When Na2InCO7P in P21/m is calculated with HSE06, the theoretical minimum direct energy gap is 4.91 eV and the bandgap calculated with spin–orbit coupling (SOC) is 4.92 eV. We ran r²SCAN on Tutton salt Tl2Cu(SO4)2·6H2O and found that its theoretical minimum direct energy gap is 1.55 eV and its bandgap calculated with spin–orbit coupling (SOC) is 1.55 eV. When VPaI6 in P-31m is calculated with HSE06, the theoretical minimum direct energy gap is 2.47 eV. We ran HSE06 on U2Ba3O4N3 in Immm and found that its theoretical minimum direct energy gap is 2.32 eV.